DFT results

Q: What does PBE+D3(BJ) give for Bi substituting for Te (site 4 of 5) in In2Sb2SeTe5 [Cm] (20% Bi)?
A: The lattice constant a is 19.01 Å, the unit cell dimension b is 4.233 Å, the lattice constant c is 7.558 Å, the mean dopant-site bond length (CN = 3) is 3.104 Å and the relative change in mean atomic volume is 0.573 %.

Task: estimate the r²SCAN result for trigonal Pd₂Si [P31m].
Answer: lattice constant a 6.475 Å and lattice constant c 3.508 Å

Q: What does GGA-PBE give for In2PAs [P213]?
A: The lattice constant a is 7.419 Å.

Q: What does DFT-LDA give for Sb_Sn (site 1 of 3) in rhombohedral ordered Sn₀.₃₇₅Si₀.₆₂₅ [R3m] (+1.6% equibiaxial strain parallel to (0001), Sb doping level 8.33%)?
A: The lattice constant a is 4.182 Å, the lattice constant c is 39.83 Å, the mean dopant-site bond length (CN = 4) is 2.677 Å and the relative change in mean atomic volume is -0.449 %.

Task: estimate the GGA-PBE result for trigonal YScInN₃ [P3m1].
Answer: lattice constant a 3.357 Å and lattice constant c 8.045 Å

Q: What does GGA-PBEsol give for Bi_Nb in hexagonal TaNb₂N₃ [P6̄m2] (+1.5% (0001) epitaxial strain, dopant fraction 1/8)?
A: The lattice constant a is 2.975 Å, the lattice constant c is 8.698 Å, the mean dopant-site bond length (CN = 6) is 2.419 Å and the relative change in mean atomic volume is 1.817 %.

Task: estimate the r²SCAN result for Hf_Ti in orthorhombic TiSi [Cmmm] (12.5% Hf doping).
Answer: lattice constant a 3.673 Å, unit cell dimension b 4.228 Å, lattice constant c 3.813 Å, mean dopant-site bond length (CN = 12) 2.812 Å and relative change in mean atomic volume 2.778 %

Q: What does GGA-PBE give for ilmenite-type ZnSnO₃?
A: The lattice constant a is 5.367 Å, the lattice constant c is 14.27 Å, the mass density is 6.495 g cm⁻³, the average nearest-neighbor distance is 2.054 Å and the shortest interatomic distance d_min is 2.051 Å.
Experiment gives it a = 5.284, c = 14.091 Å (ilmenite, powder X-ray diffraction).

Q: What does r²SCAN give for orthorhombic TaNbMo₂Al₁₂ [Pmmm]?
A: The lattice constant a is 3.791 Å, the unit cell dimension b is 7.660 Å and the lattice constant c is 8.412 Å.

Task: estimate the GGA-PBE result for rhombohedral In₄P₂AsSb [R3m].
Answer: lattice constant a 4.370 Å and lattice constant c 43.00 Å

Task: estimate the r²SCAN result for orthorhombic CdHgSeTe [Pmm2].
Answer: lattice constant a 4.515 Å, unit cell dimension b 4.518 Å and lattice constant c 6.330 Å

Q: What does rev-vdW-DF2 give for Al2SeS [P-6m2]?
A: The lattice constant a is 3.666 Å and the lattice constant c is 16.11 Å.